Crystal & Space group & Case & Theory & Remark & Result \\
\hline
ZrIr2Si & Cmcm & (001) surface, 13.8 Å film & vdW-DF & - & density of states within about 0.2 eV of the Fermi level 0.682 states/eV per atom \\
monoclinic InGa$_{3}$AlP$_{5}$ & Cm & - & DFT (r2SCAN) & doubtful & mean electron mass 0.38 electron masses \\
Hf2TaC2N & P3m1 & neutral N-on-C antisite (next to 3 Hf and 3 Ta), 54-atom cell, from the pure elements & PET-OMAD-S (machine-learned potential) & - & defect formation energy -1.4 eV \\
Ag2GeS2Te & Imm2 & (100) surface, 4.1 Å film & hybrid DFT (HSE06) & - & electron affinity 3.5 eV \\